| crystal | symmetry | method | result |
|---|---|---|---|
| Sr₂GaSn₂ | No. 12 | DFT-r2SCAN | Sn 5p orbital occupancy per atom 3.4; tin 5p band centre (filled states only, Fermi level at zero) -2.24 eV |
| Y₅Zn₂Sb | No. 140 | DFT-r2SCAN | Y 4d orbital occupancy per atom 2.2; yttrium 4d band centre (filled states only, Fermi level at zero) -1.60 eV; Zn 3d orbital occupancy per atom 9.9; zinc 3d band centre (filled states only, Fermi level at zero) -7.20 eV; Sb 5s orbital occupancy per atom 1.5; antimony 5s band centre (filled states only, Fermi level at zero) -9.94 eV |
| Ba2Cu3AlGe4 | P-4m2 | DFT-r2SCAN | Ge 4s orbital occupancy per atom 1.6; germanium 4s band centre (filled states only, Fermi level at zero) -8.24 eV; Ge 4p orbital occupancy per atom 3.4; germanium 4p band centre (filled states only, Fermi level at zero) -2.60 eV |
| Ba₂AuHfTe₅ | No. 36 | r2SCAN+rVV10 | Ba 5p orbital occupancy per atom 6.0; barium 5p band centre (filled states only, Fermi level at zero) -13.34 eV; Au 5d orbital occupancy per atom 9.7; gold 5d band centre (filled states only, Fermi level at zero) -4.10 eV; Hf 5d orbital occupancy per atom 2.7; Te 5s orbital occupancy per atom 1.8 |
| KBeInCl4 | P21/m | r2SCAN+rVV10 | K 3p orbital occupancy per atom 6.0; occupied K 3p band center relative to the valence band maximum -12.34 eV; In 5s orbital occupancy per atom 1.9; occupied In 5s band center relative to the valence band maximum -1.61 eV; In 5p orbital occupancy per atom 0.7; Cl 3p orbital occupancy per atom 5.5 |
| YAuSb2 | P4/nmm | DFT-r2SCAN | Sb 5p orbital occupancy per atom 3.5; antimony 5p band centre (filled states only, Fermi level at zero) -3.16 eV |
| La2GaGe3 | Pmm2 | DFT-r2SCAN | Ga 4p orbital occupancy per atom 2.1; gallium 4p band centre (filled states only, Fermi level at zero) -3.40 eV; Ge 4s orbital occupancy per atom 1.3; germanium 4s band centre (filled states only, Fermi level at zero) -8.89 eV; Ge 4p orbital occupancy per atom 2.7; germanium 4p band centre (filled states only, Fermi level at zero) -3.33 eV |
| Rb2V3O8 | P4bm | r2SCAN+U | Rb 4p orbital occupancy per atom 6.0; occupied Rb 4p band center relative to the valence band maximum -10.11 eV; V 3d orbital occupancy per atom 3.0; occupied V 3d band center relative to the valence band maximum -4.56 eV; O 2p orbital occupancy per atom 4.8; occupied O 2p band center relative to the valence band maximum -3.85 eV |
| RbMnAuS₂ | No. 67 | r2SCAN+rVV10 | Rb 4p orbital occupancy per atom 6.0; occupied Rb 4p band center relative to the valence band maximum -11.31 eV; Mn 3d orbital occupancy per atom 5.4; occupied Mn 3d band center relative to the valence band maximum -2.63 eV; Au 5d orbital occupancy per atom 9.6; occupied Au 5d band center relative to the valence band maximum -3.76 eV |
| Sc₂AlN | No. 194 | DFT-r2SCAN | Sc 3d orbital occupancy per atom 1.7; scandium 3d band centre (filled states only, Fermi level at zero) -2.32 eV; Al 3p orbital occupancy per atom 2.4; aluminum 3p band centre (filled states only, Fermi level at zero) -2.02 eV; N 2p orbital occupancy per atom 4.2; nitrogen 2p band centre (filled states only, Fermi level at zero) -4.04 eV |
| BaBiO(BO3) | Pnma | DFT-r2SCAN | B 2p orbital occupancy per atom 1.0; occupied B 2p band center relative to the valence band maximum -4.11 eV; O 2p orbital occupancy per atom 5.0; occupied O 2p band center relative to the valence band maximum -2.11 eV |
| La4SnGeTe2 | P2/m | r2SCAN+rVV10 | Sn 5p orbital occupancy per atom 3.0; tin 5p band centre (filled states only, Fermi level at zero) -0.80 eV; Ge 4s orbital occupancy per atom 1.4; germanium 4s band centre (filled states only, Fermi level at zero) -7.13 eV; Ge 4p orbital occupancy per atom 3.1; germanium 4p band centre (filled states only, Fermi level at zero) -0.84 eV |
| Nb₂(PO₄)₃ | No. 15 | DFT-r2SCAN | Nb 4d orbital occupancy per atom 2.5; niobium 4d band centre (filled states only, Fermi level at zero) -6.73 eV; P 3p orbital occupancy per atom 1.0; phosphorus 3p band centre (filled states only, Fermi level at zero) -8.67 eV; O 2p orbital occupancy per atom 4.8; oxygen 2p band centre (filled states only, Fermi level at zero) -6.31 eV |
| Ti₂TaAuC | No. 123 | DFT-r2SCAN | Ti 3d orbital occupancy per atom 2.8; titanium 3d band centre (filled states only, Fermi level at zero) -2.20 eV; Ta 5d orbital occupancy per atom 4.0; tantalum 5d band centre (filled states only, Fermi level at zero) -2.84 eV; Au 5d orbital occupancy per atom 9.5; gold 5d band centre (filled states only, Fermi level at zero) -5.18 eV |
| Ca2FeRhSn4 | Amm2 | DFT-r2SCAN | Sn 5p orbital occupancy per atom 3.1; tin 5p band centre (filled states only, Fermi level at zero) -2.96 eV |
| La₅MgIn₃ | No. 193 | DFT-r2SCAN | In 5p orbital occupancy per atom 2.2; indium 5p band centre (filled states only, Fermi level at zero) -1.19 eV |
| CuZn₆Ga | No. 123 | DFT-r2SCAN | Ga 4p orbital occupancy per atom 3.4; gallium 4p band centre (filled states only, Fermi level at zero) -4.14 eV |
| Ca4Ag3In | R-3m | DFT-r2SCAN | Ag 4d orbital occupancy per atom 9.9; silver 4d band centre (filled states only, Fermi level at zero) -4.84 eV; In 5s orbital occupancy per atom 1.6; indium 5s band centre (filled states only, Fermi level at zero) -5.15 eV; In 5p orbital occupancy per atom 3.6; indium 5p band centre (filled states only, Fermi level at zero) -1.10 eV |
| LuNiBC | No. 129 | DFT-r2SCAN | Lu 5d orbital occupancy per atom 2.0; Lu 4f orbital occupancy per atom 14; lutetium 4f band centre (filled states only, Fermi level at zero) -4.00 eV; Ni 3d orbital occupancy per atom 8.8; nickel 3d band centre (filled states only, Fermi level at zero) -2.45 eV; B 2p orbital occupancy per atom 2.6 |
| Zr7O8N4 | P-1 | DFT-r2SCAN | Zr 4d orbital occupancy per atom 1.8; occupied Zr 4d band center relative to the valence band maximum -3.57 eV; O 2p orbital occupancy per atom 4.9; occupied O 2p band center relative to the valence band maximum -3.50 eV; N 2p orbital occupancy per atom 4.2; occupied N 2p band center relative to the valence band maximum -1.84 eV |
| Pd₃PtAl₃Ge | No. 146 | DFT-r2SCAN | Ge 4s orbital occupancy per atom 1.3; germanium 4s band centre (filled states only, Fermi level at zero) -9.74 eV; Ge 4p orbital occupancy per atom 2.8; germanium 4p band centre (filled states only, Fermi level at zero) -4.88 eV |
| Zr₂AuGe₂ | No. 127 | DFT-r2SCAN | Zr 4d orbital occupancy per atom 3.2; zirconium 4d band centre (filled states only, Fermi level at zero) -2.65 eV; Au 5d orbital occupancy per atom 9.6; gold 5d band centre (filled states only, Fermi level at zero) -5.49 eV; Ge 4s orbital occupancy per atom 1.3; germanium 4s band centre (filled states only, Fermi level at zero) -9.88 eV |
| Ti₇Zn | No. 139 | DFT-r2SCAN | Ti 3d orbital occupancy per atom 3.0; titanium 3d band centre (filled states only, Fermi level at zero) -1.17 eV; Zn 3d orbital occupancy per atom 9.9; zinc 3d band centre (filled states only, Fermi level at zero) -6.96 eV |
| LiScSiO₄ | No. 62 | DFT-r2SCAN | Sc 3d orbital occupancy per atom 1.1; occupied Sc 3d band center relative to the valence band maximum -2.71 eV; Si 3p orbital occupancy per atom 0.9; occupied Si 3p band center relative to the valence band maximum -3.79 eV; O 2p orbital occupancy per atom 5.1; occupied O 2p band center relative to the valence band maximum -2.19 eV |
| Zn₂InGa | No. 63 | DFT-r2SCAN | Ga 4s orbital occupancy per atom 1.5; gallium 4s band centre (filled states only, Fermi level at zero) -6.20 eV; Ga 4p orbital occupancy per atom 2.8; gallium 4p band centre (filled states only, Fermi level at zero) -3.47 eV |
| Tl2PbPu3O12 | P-1 | r2SCAN+U | Pb 6p orbital occupancy per atom 0.7; occupied Pb 6p band center relative to the valence band maximum -3.33 eV; Pu 6d orbital occupancy per atom 1.6; occupied Pu 6d band center relative to the valence band maximum -3.70 eV; Pu 5f orbital occupancy per atom 4.7; occupied Pu 5f band center relative to the valence band maximum -2.09 eV |
| Sr₈In₂Sn | No. 12 | DFT-r2SCAN | In 5s orbital occupancy per atom 1.6; indium 5s band centre (filled states only, Fermi level at zero) -5.23 eV; In 5p orbital occupancy per atom 3.8; indium 5p band centre (filled states only, Fermi level at zero) -1.06 eV; Sn 5s orbital occupancy per atom 1.7; tin 5s band centre (filled states only, Fermi level at zero) -7.07 eV |
| C21H40N8O11 | P1 | r2SCAN+rVV10 | C 2p orbital occupancy per atom 2.5; occupied C 2p band center relative to the valence band maximum -5.05 eV; H 1s orbital occupancy per atom 0.6; occupied H 1s band center relative to the valence band maximum -5.68 eV; O 2p orbital occupancy per atom 4.8; occupied O 2p band center relative to the valence band maximum -3.14 eV |
| Sr₂RhPd₃Ge₄ | No. 115 | DFT-r2SCAN | Rh 4d orbital occupancy per atom 8.4; rhodium 4d band centre (filled states only, Fermi level at zero) -2.70 eV; Pd 4d orbital occupancy per atom 9.3; palladium 4d band centre (filled states only, Fermi level at zero) -3.63 eV; Ge 4s orbital occupancy per atom 1.5; germanium 4s band centre (filled states only, Fermi level at zero) -8.73 eV |
| NiPd2Sb6 | P-31m | DFT-r2SCAN | Sb 5p orbital occupancy per atom 3.3; antimony 5p band centre (filled states only, Fermi level at zero) -3.22 eV |
| VRhGa | No. 194 | DFT-r2SCAN | Ga 4p orbital occupancy per atom 2.3; gallium 4p band centre (filled states only, Fermi level at zero) -3.66 eV |
| HfVCo4 | F-43m | DFT-r2SCAN | Hf 5d orbital occupancy per atom 3.3; hafnium 5d band centre (filled states only, Fermi level at zero) -2.62 eV; V 3d orbital occupancy per atom 3.9; vanadium 3d band centre (filled states only, Fermi level at zero) -1.43 eV; Co 3d orbital occupancy per atom 7.8; cobalt 3d band centre (filled states only, Fermi level at zero) -2.55 eV |